Calculated properties

Formula & Symmetry & Functional & Cell volume per atom [Å³/atom] \\
\hline
GeHgK$_{2}$Te$_{4}$ & I$\bar{4}$2m & r²SCAN+rVV10 & 32.7 \\